Simulation summary

reaction cyclo[CH2CH2CH2CH2CH2CH2]* → cyclo[CH2CH2CH2CH2CH2CH]* + H* on Si-terminated hexagonal MoSi2(10-11)
functional: harmonic transition-state theory on optB88-vdW//rev-vdW-DF2
remark: the same calculation in rev-vdW-DF2 missed its lab check on barriers
log10 k_fwd (s⁻¹) at 200 °C: -3.8
log10 k_fwd (s⁻¹) at 300 °C: -1.0
log10 k_fwd (s⁻¹) at 400 °C: 0.9
log10 of the reverse rate constant in s⁻¹ at 300 °C, per site at unit coverages: -2.5
log10 of the reaction probability per incident gas molecule at 300 °C: -11.4

the reaction Ta(N(CH3)2)4* → Ta(N(CH3)2)3* + N(CH3)2* on N-terminated ε-TaN(10-11)
functional: harmonic transition-state theory on optB88-vdW//rev-vdW-DF2
remark: the same calculation in rev-vdW-DF2 missed its lab check on barriers
log10 k_fwd (s⁻¹) at 200 °C: 12.6
log10 k_fwd (s⁻¹) at 300 °C: 12.6
log10 k_fwd (s⁻¹) at 400 °C: 12.6
log10 of the reverse rate constant in s⁻¹ at 300 °C, per site at unit coverages: -3.8